Simulation summary

Measurements on SiO2 (amorphous, fused silica) find a bulk modulus of 36.6 GPa. r2SCAN predicts that cubic silicon dioxide (Ia-3, No. 206) has a bulk modulus of 52 GPa.
r2SCAN predicts that cubic LiNbRhGa (F-43m, No. 216) has a bulk modulus of 165 GPa.
Boltzmann equation in PET-MAD, on a structure that the potential relaxed and DFT didn't gives tetragonal MgAl2GeAs4 (I-42m, No. 121) (temperature: 300) a wave-like tunneling fraction of κ_L at room temperature from the Boltzmann transport equation with a machine learning potential of 0.29 %, a MLIP-BTE ratio of four-phonon to total scattering for heat-conducting modes at room temperature of 9.7 %, a phonon mean-free-path at a normalised accumulated thermal conductivity of 0.5 at room temperature (Peierls–Boltzmann equation, ML interatomic potential) of 352.2 nm, a MLIP lattice thermal conductivity in the a direction at room temperature from the phonon BTE of 28.97 W m-1 K-1, a phononic thermal conductivity κ_ph parallel to the crystallographic b axis at room temperature from the BTE with a machine learning potential (MLP) of 28.97 W m-1 K-1 and a κ_ph ∥ c (300 K, BTE, ML potential) of 27.62 W m-1 K-1.
r²SCAN+U gives CsFeO2 (I-42d) a calculated direct band gap of 3.72 eV.
r2SCAN gives the (11-20) surface of rhombohedral CdAl4As4S (R3m, No. 160) a γ_surf of 0.76 J/m^2.
r2SCAN predicts that tetragonal CaNdO2 (I41/amd, No. 141) has a ρ of 6.02 g/cm^3, a formation energy with respect to competing phases of 99 meV/atom and a Fermi-level density of states of 0.26 per eV per atom.
r²SCAN+rVV10 gives TlScSe2 (R-3m) a ρ of 6.58 g/cm^3, a formation energy with respect to competing phases of -45 meV/atom and an atomisation energy per atom of 4.44 eV/atom.
PBEsol with the coupling to phonons predicts that cubic Nb4C3N (Pm-3m, No. 221) has an electronic heat capacity coefficient γ_el of 16.47 mJ/(mol K²).
HSE06 with spin-orbit coupling where it matters, at 300 K predicts that rhombohedral GaAl2Si4As3 (R3m, No. 160) has a HSE06 electron DOS mass of 2.13 m₀.
HSE06 gives trigonal YGeAsO6 (P312, No. 149) a formation energy from the elements of -2.20 eV/atom.
HSEsol predicts that cubic ordered Cd0.25Zn0.75Te (P-43m, No. 215) has a magnetization M of 0.00 μB per atom.
r²SCAN+rVV10 gives tetragonal ordered Mg0.5Cd2.5As2 (I41/a, No. 88) an atomic volume of 25.1 Å³/atom.
r²SCANh gives YTiTaO6 (P3) (remark: without LO-TO splitting) a highest optical phonon frequency at Γ of 775 cm⁻¹.
r²SCAN+rVV10 gives rhombohedral CuSiPS (R3m, No. 160) a magnetization M of 0.00 μB per atom.
HSE06 gives tetragonal ZnBeTe2 (P-4m2, No. 115) a calculated E_gap of 2.46 eV.
rev-vdW-DF2 gives TaPo2Te3 (Cmcm) a ρ of 8.57 g/cm^3, a formation energy with respect to competing phases of 84 meV/atom and a Fermi-level density of states of 0.52 per eV per atom.